First-principles data

[PBE+D3(BJ)] Ti3VS8 [P2/m]: ⟨d⟩ from the Ti site to its 6 NNs = 2.402 Å
[PBE+D3(BJ)] TiPtS2Se2 [C2/m]: ⟨d⟩ from the Ti site to its 6 NNs = 2.480 Å
[PBE] TiSi3O8 [P2/m]: ⟨d⟩ from the Ti site to its 6 NNs = 1.944 Å
[PBE+D3(BJ)] ordered WTiS3.5Se0.5 [Cm]: ⟨d⟩ from the Ti site to its 6 NNs = 2.437 Å
[PBE+D3(BJ)] TiSn3S3Se5 [Pm]: ⟨d⟩ from the Ti site to its 6 NNs = 2.538 Å
[PBE] Cr4TiVC4 [C2/m]: ⟨d⟩ from the Ti site to its 6 NNs = 2.125 Å
[rev-vdW-DF2] ordered WTiSe0.5S0.5Te3 [Pm]: ⟨d⟩ from the Ti site to its 6 NNs = 2.711 Å
[rVV10] MoTi2Se6 [C2/m]: ⟨d⟩ from the Ti site to its 6 NNs = 2.576 Å
[PBEsol] TiNb7N8 [P2/m]: ⟨d⟩ from the Ti site to its 6 NNs = 2.120 Å
[r²SCAN+D3(BJ)] ordered TiSSe0.25Te0.75 [Pm]: ⟨d⟩ from the Ti site to its 6 NNs = 2.583 Å
[LDA] TiMoN2 [P63/mmc] (remark: doubtful): ⟨d⟩ from the Ti site to its 6 NNs = 2.142 Å
[PBE+D3(BJ)] ordered WTiS1.5Se2.5 [Pm]: ⟨d⟩ from the Ti site to its 6 NNs = 2.510 Å
[r²SCAN+D3(BJ)] TiSSe [P2/m]: ⟨d⟩ from the Ti site to its 6 NNs = 2.480 Å
[r2SCAN] K2TiCl6 [P2_1/c]: ⟨d⟩ from the Ti site to its 6 NNs = 2.350 Å
[r2SCAN] Ta3Ti2C5 [C2/m]: ⟨d⟩ from the Ti site to its 6 NNs = 2.201 Å
[PBE+D3(BJ)] Ti4S7Se [Pm]: ⟨d⟩ from the Ti site to its 6 NNs = 2.426 Å
[PBEsol] Ge4TiSnO8 [P2/m]: ⟨d⟩ from the Ti site to its 6 NNs = 1.981 Å
[r2SCAN] ordered TiS1.25Te0.25Se0.5 [Cm]: ⟨d⟩ from the Ti site to its 6 NNs = 2.507 Å
[PBE+D3(BJ)] WTi3S3Se5 [Pm]: ⟨d⟩ from the Ti site to its 6 NNs = 2.499 Å
[PBE+D3(BJ)] W3TiSe5Te3 [Pm]: ⟨d⟩ from the Ti site to its 6 NNs = 2.564 Å
[r2SCAN] TiMo3N4 [P2/m]: ⟨d⟩ from the Ti site to its 6 NNs = 2.139 Å
[PBEsol] ordered Hf0.5Ti0.5WN2O2 [Cm]: ⟨d⟩ from the Ti site to its 6 NNs = 2.084 Å